{"formula": "surface reaction CH3OH_ads → CH3_ads + OH_ads on Ir(111) with a F precoverage of 13.6 × 10¹⁴ atoms/cm²", "case": "surface cell area 1.03 nm²", "xc": "optB88-vdW//rev-vdW-DF2", "remark": "the same calculation in rev-vdW-DF2 missed its lab check on clean surfaces' barriers; any barrier to entering the layer is left out; only an estimate, as no saddle converged", "energy of the transition state relative to the gas-phase reactant [eV]": -0.64}
{"formula": "the reaction Ru(C6H6)(chd)* → Ru(cyclo[CCHCHCHCHCH])(chd)* + H* on Ru(0001) precovered with 1.3 C6H6 per nm²", "case": "1.59 nm² cell, chd: 1,3-cyclohexadiene", "xc": "RPBE//rev-vdW-DF2", "remark": "the barrier may be too high, as the path starts above the reactants' lowest state; any barrier to entering the layer is left out", "energy of the transition state relative to the gas-phase reactant [eV]": 1.29}
{"formula": "reaction AlH3(N(CH3)3)* → AlH2(N(CH3)3)* + H* on Al-terminated θ-CuAl2(001) precovered with 21.9 Cu per nm²", "case": "surface cell area 1.46 nm²", "xc": "optB88-vdW//rev-vdW-DF2", "remark": "the same calculation in rev-vdW-DF2 missed its lab check on clean surfaces' barriers; the layer has a lower arrangement that the search missed; the barrier may be far too high, as the path may not begin at the reactant's lowest pose; the surface itself rearranges; counts from the reactant's rearranged layer; the top may be too high, as its layer is in a higher form than the reactant's; the layer is metastable", "energy of the transition state relative to the gas-phase reactant [eV]": -1.67, "energy of the transition state less that on the clean surface, both relative to the gas [eV]": -0.63}
{"formula": "Si2H6* → SiH3SiH2* + H* on the Si-terminated TaSi2(10-12) surface", "xc": "rev-vdW-DF2", "remark": "this method missed its lab check; it probably has a faster way to split; the saddle is mainly another motion than the bond's breaking; further bonds break past the saddle", "energy of the transition state relative to the gas-phase reactant [eV]": -1.24}
{"formula": "SiH2F2_ad → SiH2F_ad + F_ad on PtSi (011) (Si-terminated, axes b < a < c)", "xc": "RPBE//rev-vdW-DF2", "energy of the transition state relative to the gas-phase reactant [eV]": 1.05}
{"formula": "Si2H6* dissociation to 2 SiH3* on Mo(110) pre-covered with 3.6 Br atoms/nm²", "case": "surface cell area 1.12 nm²", "xc": "optB88-vdW//rev-vdW-DF2", "remark": "the same calculation in rev-vdW-DF2 missed its lab check on clean surfaces' barriers; only an estimate, as no saddle converged; further bonds break past the saddle; the top lies below the separated reactants or products", "energy of the transition state relative to the gas-phase reactant [eV]": -1.90}
{"formula": "reaction cyclo[CH2CH2CH2CH2CH2CH2]* → cyclo[CH2CH2CH2CH2CH2CH]* + H* on Si-terminated TiSi(210) (axes b < c < a)", "xc": "RPBE//rev-vdW-DF2", "energy of the transition state relative to the gas-phase reactant [eV]": 1.70}
{"formula": "C2H4(ads) → CH2CH(ads) + H(ads) on Rh(111) at a CH3C precoverage of 6.0 nm⁻²", "case": "surface cell area 1.01 nm²", "xc": "RPBE//rev-vdW-DF2", "remark": "any barrier to entering the layer is left out", "energy of the transition state relative to the gas-phase reactant [eV]": 0.98}
{"formula": "CO2* → CO* + O* on Si-terminated tetragonal MoSi2(112) with 12.1 O/nm² preadsorbed", "case": "surface cell area 1.24 nm²", "xc": "RPBE//rev-vdW-DF2", "remark": "the layer has a lower arrangement that the search missed; the barrier may be too high, as the path starts above the reactants' lowest state; the surface itself rearranges; the layer rearranges into a higher form than its reference, and a lower one may exist; may include a further rebuilding of the surface", "energy of the transition state relative to the gas-phase reactant [eV]": 1.32}
{"formula": "reaction O2* → 2 O* on Ru/Si-terminated CsCl-type RuSi(110) precovered with 13.4 O per nm²", "case": "surface cell area 0.97 nm²", "xc": "RPBE//rev-vdW-DF2", "remark": "the layer has a lower arrangement that the search missed; the surface itself rearranges; the layer rearranges into a higher form than its reference, and a lower one may exist; may include a further rebuilding of the surface; the path may rise further; any barrier to entering the layer is left out; only an estimate, as no saddle converged", "energy of the transition state relative to the gas-phase reactant [eV]": -1.36}
{"formula": "reaction Al(iPr-amd)Cl2* → Al(iPr-amd)Cl* + Cl* on Al/Co-terminated CoAl(110)", "case": "iPr-amd: N,N'-diisopropylacetamidinate", "xc": "rev-vdW-DF2", "remark": "this method missed its lab check", "energy of the transition state relative to the gas-phase reactant [eV]": -1.47}
{"formula": "C2H2(ads) → CHC(ads) + H(ads) on Ti5Si3(0001) with mixed Si/Ti termination", "xc": "RPBE//rev-vdW-DF2", "remark": "the program warned about an electronic state; the barrier may be too low, as DFT didn't follow the whole path", "energy of the transition state relative to the gas-phase reactant [eV]": -2.37}
{"formula": "cyclo[CH(SiCl3)CHCHCHCH]* ⟶ (Cp)* + SiCl3* on CoSi2(111) with Si termination", "xc": "RPBE//rev-vdW-DF2", "energy of the transition state relative to the gas-phase reactant [eV]": 2.15}
{"formula": "the reaction AlF2I* → AlF2* + I* on Al/Ni-terminated NiAl(110)", "xc": "optB88-vdW//rev-vdW-DF2", "remark": "the same calculation in rev-vdW-DF2 missed its lab check", "energy of the transition state relative to the gas-phase reactant [eV]": -1.91}
{"formula": "the reaction SiCl2I2* → SiClI2* + Cl* on Si-terminated IrSi(011) (axes b < a < c)", "xc": "RPBE//rev-vdW-DF2", "remark": "only an estimate, as no saddle converged", "energy of the transition state relative to the gas-phase reactant [eV]": 1.07}
{"formula": "reaction cyclo[CH(SiCl3)CHCHCHCH]* → cyclo[CH(SiCl2)CHCHCHCH]* + Cl* on Si-terminated C49-TiSi2(021) (axes a < c < b)", "xc": "RPBE//rev-vdW-DF2", "remark": "DFT didn't follow the whole path", "energy of the transition state relative to the gas-phase reactant [eV]": 1.53}
{"formula": "I abstraction from adsorbed SiI3OC(CH3)(CHC(CH3)(O)), giving SiI2OC(CH3)(CHC(CH3)(O))* + I*, on Ni/Si-terminated NiSi(111)", "xc": "RPBE//rev-vdW-DF2", "remark": "the barrier may be too low, as DFT didn't follow the whole path", "energy of the transition state relative to the gas-phase reactant [eV]": -0.01}
{"formula": "the reaction Ni(CH2CHCH2)(Cp)* → Ni(Cp)* + CH2CHCH2* on Ni(111)", "xc": "RPBE//rev-vdW-DF2", "remark": "the path may rise further; only an estimate, as no saddle converged", "energy of the transition state relative to the gas-phase reactant [eV]": 1.09}
{"formula": "the reaction RhCl3* → RhCl2* + Cl* on Si-terminated MnP-type RhSi(011) (axes b < a < c) precovered with 3.8 N(CH3)2 per nm²", "case": "1.58 nm² cell", "xc": "RPBE//rev-vdW-DF2", "remark": "the layer rearranges into a higher form than its reference, and a lower one may exist", "energy of the transition state relative to the gas-phase reactant [eV]": -1.99, "energy of the transition state less that on the clean surface, both relative to the gas [eV]": 0.90}
{"formula": "*SiBrI3 → *SiI3 + *Br on t-WSi2(112) (tetragonal phase, Si-terminated)", "xc": "rev-vdW-DF2", "remark": "this method missed its lab check; the barrier may be far too high, as the path may not begin at the reactant's lowest pose; the saddle is mainly another motion than the bond's breaking; further bonds break past the saddle", "energy of the transition state relative to the gas-phase reactant [eV]": -1.21}